DD-PBE0 on HSE06 geometries gives the Ti–La complex (TiZr–LaZr) in monoclinic ZrO<sub>2</sub> (charge -2, spin 1/2, about C1 symmetry, nucleus: Zr with 7 O at 2.05 to 2.32 Å, 3.55 Å from the atom with the most spin) (remark: hardly checked against measurements for such a metal; the isotropic part lacks core polarization) an axial ⁹¹Zr hyperfine coupling b (A∥ = a + 2b) of -0.35 MHz.